First-principles data

According to PET-OMAD-S (machine-learned potential), Al-site Ga in HfTiAl4 [F-43m, no. 216] (1 in 32) has a substitution energy of -0.1 eV.
At the SCAN+rVV10 level, Sn-site Ge (site 1 of 2) in MgSnO2 [Pmm2, no. 25] (1 in 6) (remark: doubtful: the cell isn't fully relaxed) shows a substitution energy of 0.5 eV.
At the PET-OMat-S (machine-learned potential) level, Ga substituting for Cu in Ti2Pt2NiCuAl2 [P-4m2] (1 in 4) shows a substitution energy of 0.3 eV.
According to HSE06, Ta-site Hf (site 3 of 4) in Ta2WAlC2 [P3m1, no. 156] (1 in 16) (remark: doubtful: it includes the strain energy of another functional's geometry) has a substitution energy of -0.7 eV.
According to r²SCAN+rVV10, Au substituting for Se (4-fold site) in Bi2Se3O10 [C2/c] (1 in 6) has a substitution energy of 6.1 eV.
According to HSE06, Ti-site Au in Ti2ZnN MAX phase (1 in 16) (remark: doubtful: it includes the strain energy of another functional's geometry) has a substitution energy of 2.7 eV.
According to HSE06, Bi-site Sn in BiInMn2O6 [R3, no. 146] (1 in 4) (remark: doubtful: it includes the strain energy of another functional's geometry) has a substitution energy of -1.9 eV.
At the HSE06 level, Cd-site Bi (next to 1 S, 1 Se and 2 Te) in Cd4SSe2Te [Pma2, no. 28] (1 in 16) shows a substitution energy of 2.4 eV.
At the MS1 level, Se substituting for As in Sr2SbSnAs [P-1] (1 in 6) (remark: doubtful: it includes the strain energy of another functional's geometry) shows a substitution energy of -1.0 eV.
At the PBEsol level, Mg-site Cu (4-fold site) in dimagnesium silicate [Cmc21, no. 36] (1 in 20) shows a substitution energy of 4.6 eV.
According to MACE-MPA-0 (machine-learned potential), Co substituting for Ir (next to 12 Ir) in MoIr7 [Fm-3m] (1 in 28) has a substitution energy of 0.0 eV.
At the PBEsol level, Ir substituting for Pt in Rh2Pt [P-3m1] (1 in 9) shows a substitution energy of 0.1 eV.
At the HSE06 level, Nb-site W in niobium diboride [P-3m1, no. 164] (1 in 18) shows a substitution energy of 2.2 eV.
According to HSE06, Zn-site Al (site 1 of 2) in Mg8LaZn4 [I4/mmm, no. 139] (1 in 16) has a substitution energy of 0.0 eV.
According to r²SCAN+D3(BJ), Cl substituting for Se (site 3 of 3) in ZrSn2Se6 [P-3m1] (1 in 24) has a substitution energy of -0.7 eV.
According to HSE06+D3(BJ), S-site Se (site 1 of 2) in arsenic(II) sulfide [P212121, no. 19] (1 in 16) (remark: doubtful: it includes the strain energy of another functional's geometry) has a substitution energy of 0.2 eV.
At the MACE-MPA-0 (machine-learned potential) level, Al-site Ge in MoSi2-type Cr2Al (1 in 9) shows a substitution energy of 0.2 eV.
At the r²SCAN+rVV10 level, Se-site Br (3-fold site) in Sb8Se3 [C2/m, no. 12] (1 in 9) (remark: doubtful: it includes the strain energy of another functional's geometry) shows a substitution energy of -0.1 eV.
At the HSE06 level, K-site Cs (site 1 of 2) in RbK2BiI6 [R3, no. 146] (1 in 8) (remark: doubtful: it includes the strain energy of another functional's geometry) shows a substitution energy of -0.1 eV.
At the HSE06 level, Se-site Cl in Cd2HgSeTe2 [Cmc21, no. 36] (1 in 6) (remark: doubtful: it includes the strain energy of another functional's geometry) shows a substitution energy of 0.5 eV.
According to r2SCAN, Ag-site In in SrAu2Ag2 [I4/mmm, no. 139] (1 in 10) has a substitution energy of -0.5 eV.
According to LDA, Cu-site In in Pt7Cu [Fm-3m, no. 225] (1 in 4) (remark: doubtful: it includes the strain energy of another functional's geometry) has a substitution energy of -1.1 eV.
According to PBEsol, Al-site Be (next to 1 As and 3 P) in In2Al3P2As3 [Cm, no. 8] (1 in 15) has a substitution energy of 1.2 eV.
At the r2SCAN level, Al-site Ge in YAlC [Cmcm, no. 63] (1 in 12) (remark: doubtful) shows a substitution energy of 0.7 eV.